Simulation summary

cubic trimolybdenum silicide (space group Pm-3n), Liᵢ diffusion
functional: PBEsol on r²SCAN geometries
remark: not checked against measurements
migration barrier (in all three dimensions): 0.45 eV
solution energy at the highest saddle (against bulk Li): 5.63 eV

diffusion of the pair of substitutional Mo and a vacancy on Al sites along the Σ3 (112)[1-10] symmetric tilt grain boundary in CsCl-type IrAl
functional: r2SCAN
remark: not checked against measurements; not relaxed in its magnetic state
migration barrier (along [1-10]): 2.81 eV

Mo2C (space group Pbcn), Ir migration by the interstitial mechanism, axes a < c < b
functional: optB86b-vdW on r²SCAN geometries
remark: not checked against measurements; a lower, disordered structure isn't counted
migration barrier (along [001]): 0.72 eV
migration barrier (in all three dimensions): 1.59 eV
solution energy at the highest saddle (against bulk Ir): 6.19 eV

Hf (space group P63/mmc), Sc migration by the vacancy mechanism, on Hf's site, paired with a vacancy of Hf
functional: r2SCAN
remark: not checked against measurements
migration barrier (in all three dimensions): 1.09 eV
top of the highest hop in which the guest moves (above the lowest guest-vacancy pair): 0.84 eV
solute-vacancy binding energy (positive if they attract): 0.01 eV

hexagonal vanadium aluminum carbide (space group P6₃/mmc), vacancy-mediated Ga diffusion, Al-site substitutional–vacancy pair, vacancy also on the Al site
functional: r2SCAN
remark: not checked against measurements; activation energies built on it missed their lab check
migration barrier (within the (001) plane): 0.84 eV
top of the highest hop in which the guest moves (above the lowest guest-vacancy pair): 0.64 eV

migration of the complex of substitutional Cl and a vacancy on Rh sites along the Σ3 (112) symmetric tilt grain boundary about [1-10] in CsCl-structured RhAl
functional: PBEsol
remark: not checked against measurements
migration barrier (along [1-10]): 4.26 eV

cubic tungsten (space group Pm-3n), Znᵢ diffusion
functional: optB86b-vdW on r²SCAN geometries
remark: not checked against measurements; activation energies built on it missed their lab check
migration barrier (in all three dimensions): 0.35 eV

tetragonal Ti₂CN (space group I4₁/amd), vacancy-mediated Cd diffusion, ordered-alloy cell, substitutional defect at Ti as a complex with a Ti monovacancy
functional: RPBE on r²SCAN geometries
remark: not checked against measurements; activation energies built on it missed their lab check
migration barrier (in all three dimensions): 3.88 eV
top of the highest hop in which the guest moves (above the lowest guest-vacancy pair): 1.31 eV

orthorhombic rhodium silicide (space group Pnma), Taᵢ diffusion, b is the shortest and c the longest lattice vector
functional: PBEsol on r²SCAN geometries
remark: not checked against measurements
migration barrier (along [010]): 1.39 eV
migration barrier (in all three dimensions): 1.76 eV
solution energy at the highest saddle (against bulk Ta): 5.33 eV
energy of the true interstitial above the lowest form, where it takes a host atom's site: 0.67 eV
migration barrier as a true interstitial, never resting on a host atom's site: 0.72 eV

hexagonal tantalum disilicide (space group P6₂22), Feᵢ diffusion
functional: r2SCAN
remark: not checked against measurements
migration barrier (along [001]): 2.47 eV
migration barrier (in all three dimensions): 2.58 eV
solution energy at the highest saddle (against bulk Fe): 4.46 eV

cubic TiRu (space group Pm-3m), vacancy-mediated Sc diffusion, starting from an Sc_Ru–V_Ru pair, whose minimum-energy arrangement puts Sc on the Ti sublattice
functional: optB86b-vdW on r²SCAN geometries
remark: not checked against measurements; a structure wasn't relaxed in its final electronic state; an upper bound; activation energies built on it missed their lab check
migration barrier (in all three dimensions): 4.25 eV
top of the highest hop in which the guest moves (above the lowest guest-vacancy pair): 2.71 eV

diffusion of the interstitial F along the (101) twin boundary in C54 TiSi2, with a the shortest axis and c the longest
functional: PBEsol
remark: not checked against measurements
migration barrier (along [010]): 0.88 eV
migration barrier (along [-101]): 0.76 eV